Computed values

crystal & system & method & remark & result \\
\hline
gaseous RuOBr & name: bromooxoruthenium & B2GP-PLYP-D3(BJ)//ωB97X-D3(BJ) & not checked against measurements; a ground state's spin is unsure & first adiabatic ionization energy 8.69 eV; AEA 2.42 eV \\
reaction Ir(EtCp)(cod)* → Ir(cyclo[CCH2CH2CHCHCH2CH2CH])(EtCp)* + H* on Ir(111) precovered with 0.6 (EtCp) per nm² & 1.61 nm² cell, cod: 1,5-cyclooctadiene & rev-vdW-DF2 & this method missed its lab check on clean surfaces' barriers & Ea from the adsorbed reactant 0.55 eV \\
Cl substituting for Ti at the coincidence interface of C54 TiSi2(001) with Ti-terminated TiN(111) & one solute atom per 1.38 nm², matched at 7:19 surface cells, rotated by 4.2°, TiN strained by -3.1% and -3.6%, with a the shortest axis and c the longest & r2SCAN meta-GGA & not checked against measurements; an idealized interface, with no sites tried inside the TiN; the host has moments that may be an artifact; the interface was relaxed in a higher electronic state; the conductor would break within itself first & free-surface segregation energy from a substitutional site in bulk TiSi2 (negative if bound), solute on the TiSi2 fracture surface -6.97 eV \\
Mo(NH)F2* rearrangement to Mo(HF)NF* over Mo/N-terminated β-Mo2N(001) & - & harmonic transition-state theory on rev-vdW-DF2 & this method missed its lab check on barriers; no saddle, and the path may rise further & log₁₀ of the forward rate constant kf (s⁻¹) at 200 °C -4.6; log₁₀ of the forward rate constant kf (s⁻¹) at 300 °C -1.3; log₁₀ of the forward rate constant kf (s⁻¹) at 400 °C 1.0 \\
SiO2/Si(111) interface with a nearby oxygen vacancy & 2.2 Å into the amorphous SiO2 from interface 2, at a site bonded to 2 Si, Fermi level at the VBM of Si, against O2 molecules & r2SCAN meta-GGA & one site in one model; probably a metastable form; not checked against measurements & ΔHf (q = +2) 6.43 eV; ΔHf (q = +1) 6.86 eV \\
dehydrated amorphous SiO2 with strained, exposed Si sites and 1.4 free OH/nm² & Cl atom (bonded to Mo; Cl-Mo 2.30 Å; one of 2 alike) of intact adsorbed MoOCl4, coverage 0.69 per nm² & r2SCAN ΔSCF on r2SCAN+rVV10 geometries & not checked against measurements; one small patch, and a learned potential made the glass; the surface is metastable, as it has a lower form; at best metastable, as a reacted form is lower; less sure, as electrons probably drifted into a level that the hole pulls down & Cl 2p3/2 core-level shift with respect to Mo-bound Cl in gaseous MoOCl4 -0.33 eV; core-hole screening part of the Cl 2p3/2 CLS relative to Cl bonded to Mo in an isolated MoOCl4 molecule -0.87 eV \\
amorphous In-Ga-Zn oxide (In:Ga:Zn = 2:1:1) & O atom (neighbours Ga at 1.84 Å (which has 4 O), Zn at 2.00 Å (4 O), In at 2.27 Å (5 O), In at 2.29 Å (5 O); 2.46 Å from the defect) at an O vacancy (charge +1; the missing O was bonded to 3 In and 1 Ga; nearest metals In at 1.9 Å, In at 2.0 Å, Ga at 2.4 Å, In at 2.8 Å and Zn at 3.3 Å) & HSE06 on r2SCAN geometries & a learned potential made the glass; it may ionize in a larger cell; this form is never the stable one in HSE06 & s-projected atomic spin population (PAW sphere) 0.008 electrons; p contribution to the atom's net spin in its projector augmented-wave (PAW) sphere 0.037 electrons \\
HfCp2Cl2 adsorbed on amorphous Si2N2O with 1.7 NH2, 3.4 OH and 3.4 NH per nm² & coverage 0.85 per nm², intact & r2SCAN+rVV10 & not checked against measurements; one small patch, and a learned potential made the glass; the surface is metastable, as it has a lower form & adsorption energy (negative if bound) -0.96 eV \\